Computed values

Calculations on RhSnTe (rhodium tin telluride) (P21/c) (300 K) with r²SCAN yield a lattice thermal conductivity of 11 W/(m K), an isotopically pure lattice thermal conductivity of 12 W/(m K), a lattice thermal conductivity in 100 nm grains of 6.0 W/(m K), a lattice thermal diffusivity of 6.3 mm²/s, an isochoric heat capacity of 1.75 MJ/(m³ K) and a heat capacity weighted anharmonic linewidth percent of frequency of 0.40.